First-principles data

ordered Ge0.5Si0.5O2 (space group I41md), uniaxial [001] strain of +2.25%, laterally clamped; GGA-PBEsol; harmonic average of the effective mass of holes over crystal directions 1.238 mₑ; longitudinal stress in uniaxial tension (+) or compression (−) 12.98 GPa
lead hafnate (space group I4/m); MS2; harmonic average of the effective mass of holes over crystal directions 1.190 mₑ
Ba3MgNb2O9 (space group P-3m1); GLLB-SC; harmonic average of the effective mass of holes over crystal directions 1.396 mₑ
Sr3Hf2SnO9 (space group P4/mmm), +5.4% shear, axes [110] and [001]; r²SCAN; harmonic average of the effective mass of holes over crystal directions 1.361 mₑ
Sn2GeSiO6 (space group R3); GGA-PBEsol; harmonic average of the effective mass of holes over crystal directions 0.492 mₑ
scandium aluminate (space group R3m); GGA-PBEsol; harmonic average of the effective mass of holes over crystal directions 0.878 mₑ; isotropic shear modulus μ (Hill approximation) 96.94 GPa; Hill Young's modulus EH 251.3 GPa; c11 321.2 GPa; c12 154.5 GPa; vs lab value: ScAlO3 (perovskite, Pnma): shear modulus 140 GPa (isotropic aggregate value)
In7P6As (space group R3m), +0.8% (0001) biaxial strain; GGA-PBEsol (remark: doubtful: the gap is so narrow that the bands may be inverted); harmonic average of the effective mass of holes over crystal directions 0.087 mₑ
α-cesium fluorosulfite, -3% equibiaxial strain in (001), other strain components zero; GGA-PBEsol; harmonic average of the effective mass of holes over crystal directions 6.367 mₑ; strain-induced change in total energy 4.382 meV atom⁻¹; average in-plane normal stress (+ tensile, − compressive) -0.979 GPa
LuScSi2O7 (space group C2); GGA-PBE; harmonic average of the effective mass of holes over crystal directions 2.979 mₑ; isotropic shear modulus μ (Hill approximation) 67.56 GPa; Hill Young's modulus EH 176.1 GPa; VRH Poisson's ratio 0.303; polycrystalline longitudinal sound velocity 7.088 km s⁻¹
ordered CaSe0.25Te0.75 (space group P-4m2); PBE+D3; harmonic average of the effective mass of holes over crystal directions 1.110 mₑ
lithium bismuthate (space group R-3c); mBJ (remark: doubtful); harmonic average of the effective mass of holes over crystal directions 2.401 mₑ
Sc5In2N7 (space group C2/m); GGA-PBEsol (remark: doubtful); harmonic average of the effective mass of holes over crystal directions 0.633 mₑ
Hf2S3O (space group P21), +2.4% biaxial strain in the (001) plane, other dimensions held; GGA-PBE; harmonic average of the effective mass of holes over crystal directions 0.585 mₑ; average in-plane normal stress (+ tensile, − compressive) 4.672 GPa
Ba2ZrTiO6 (space group Fm-3m); TPSS (remark: doubtful); harmonic average of the effective mass of holes over crystal directions 1.214 mₑ
CsLiMoS4 (space group F-43m); GGA-PBEsol; harmonic average of the effective mass of holes over crystal directions 1.183 mₑ
Sc2AlInN4 (space group C2); GGA-PBEsol; harmonic average of the effective mass of holes over crystal directions 0.446 mₑ; ΔE relative to the Pmm2 configuration -10.16 meV atom⁻¹